Calculated properties

Calculations on TiGe2F8 in C2/m with r2SCAN+U+rVV10 yield a mean Bader charge (Ti) of 2.59 e, a mean Bader charge (Ge) of 1.59 e and a mean Bader charge (F) of -0.72 e.
Calculations on Sr3Cu2RhO9 in #164 with r2SCAN meta-GGA yield a mean Bader charge (Sr) of 1.64 e, a mean Bader charge (Cu) of 1.44 e, a mean Bader charge (Rh) of 1.94 e and a mean Bader charge (O) of -1.08 e.
Calculations on Pr2BiN in P4/nmm with r2SCAN+rVV10 yield a mean Bader charge (Pr) of 1.70 e, a mean Bader charge (Bi) of -1.60 e and a mean Bader charge (N) of -1.81 e.
Calculations on Fe19GaN5 in P4/m with r2SCAN meta-GGA yield a mean Bader charge (Fe) of 0.41 e, a mean Bader charge (Ga) of -0.06 e and a mean Bader charge (N) of -1.55 e.
With r2SCAN+U+rVV10, we obtain for K2CuBr4 in #123 a mean Bader charge (K) of 0.85 e, a mean Bader charge (Cu) of 0.75 e and a mean Bader charge (Br) of -0.61 e.
Calculations on Ba3TiAs3 in #64 with r2SCAN+rVV10 yield a mean Bader charge (Ba) of 1.28 e, a mean Bader charge (Ti) of 1.34 e and a mean Bader charge (As) of -1.73 e.
Calculations on Zr10Ga6C in #162 with r2SCAN meta-GGA yield a mean Bader charge (Zr) of 1.24 e, a mean Bader charge (Ga) of -1.69 e and a mean Bader charge (C) of -2.22 e.
Calculations on LaPt3As in #107 with r2SCAN meta-GGA yield a mean Bader charge (La) of 1.70 e, a mean Bader charge (Pt) of -0.60 e and a mean Bader charge (As) of 0.10 e.
Calculations on IrPt4Cu3 in #139 with r2SCAN meta-GGA yield a mean Bader charge (Ir) of 0.04 e, a mean Bader charge (Pt) of -0.32 e and a mean Bader charge (Cu) of 0.41 e.
Calculations on KGdTe4 in #125 with r2SCAN+rVV10 yield a mean Bader charge (K) of 0.80 e, a mean Bader charge (Gd) of 1.71 e and a mean Bader charge (Te) of -0.63 e.
With r2SCAN meta-GGA, we obtain for Ag2Ta2(P2O7)3 in #176 a mean Bader charge (Ag) of 0.79 e, a mean Bader charge (Ta) of 3.18 e, a mean Bader charge (P) of 3.89 e and a mean Bader charge (O) of -1.49 e.
With r2SCAN meta-GGA, we obtain for BaSrP2O7 in Pnma a mean Bader charge (Ba) of 1.70 e, a mean Bader charge (Sr) of 1.70 e, a mean Bader charge (P) of 3.86 e and a mean Bader charge (O) of -1.59 e.
With r2SCAN meta-GGA, we obtain for Sc3CoAl3Ge2 in P-62m a mean Bader charge (Sc) of 1.50 e, a mean Bader charge (Co) of -3.44 e, a mean Bader charge (Al) of 1.26 e and a mean Bader charge (Ge) of -2.42 e.
Calculations on PuPt4Ag in #216 with r2SCAN meta-GGA yield a mean Bader charge (Pu) of 1.66 e, a mean Bader charge (Pt) of -0.45 e and a mean Bader charge (Ag) of 0.14 e.
With r2SCAN meta-GGA, we obtain for Zr10CrSb5 in #97 a mean Bader charge (Zr) of 0.95 e, a mean Bader charge (Cr) of -0.90 e and a mean Bader charge (Sb) of -1.73 e.
With r2SCAN meta-GGA, we obtain for Sc2Cu2Zn in #71 a mean Bader charge (Sc) of 1.50 e, a mean Bader charge (Cu) of -1.14 e and a mean Bader charge (Zn) of -0.71 e.
With r2SCAN meta-GGA, we obtain for La3Ni4Al4 in I-43m a mean Bader charge (La) of 1.22 e, a mean Bader charge (Ni) of -1.64 e and a mean Bader charge (Al) of 0.72 e.
With r2SCAN meta-GGA, we obtain for CaAl in Pbcm a mean Bader charge (Ca) of 1.27 e and a mean Bader charge (Al) of -1.27 e.
Calculations on BaLaPuO6 in #163 with r2SCAN+U yield a mean Bader charge (Ba) of 1.68 e, a mean Bader charge (La) of 2.16 e, a mean Bader charge (Pu) of 2.73 e and a mean Bader charge (O) of -1.10 e.
With r2SCAN+rVV10, we obtain for Rb6AuI3Br2 in #12 a mean Bader charge (Rb) of 0.82 e, a mean Bader charge (Au) of -0.80 e, a mean Bader charge (I) of -0.81 e and a mean Bader charge (Br) of -0.84 e.
With r2SCAN meta-GGA, we obtain for Sr2FeN2 in #12 a mean Bader charge (Sr) of 1.40 e, a mean Bader charge (Fe) of 0.63 e and a mean Bader charge (N) of -1.72 e.
Calculations on BaCa3Pt in Pm-3m with r2SCAN meta-GGA yield a mean Bader charge (Ba) of 0.62 e, a mean Bader charge (Ca) of 1.07 e and a mean Bader charge (Pt) of -3.79 e.
With r2SCAN meta-GGA, we obtain for Zr6Ni16Ga7 in #225 a mean Bader charge (Zr) of 1.51 e, a mean Bader charge (Ni) of -0.57 e and a mean Bader charge (Ga) of 0.01 e.
Calculations on BiGeSbO6 in #163 with r2SCAN meta-GGA yield a mean Bader charge (Bi) of 2.12 e, a mean Bader charge (Ge) of 2.53 e, a mean Bader charge (Sb) of 3.06 e and a mean Bader charge (O) of -1.28 e.